Computed values

cubic RbF(100) on a monoclinic Ba2ZnO3(001) substrate was studied in r2SCAN+rVV10 with HSE06 band edges, where its valence offset (film less substrate) equals -4.19 eV and its conduction offset (film less substrate) equals -0.921 eV.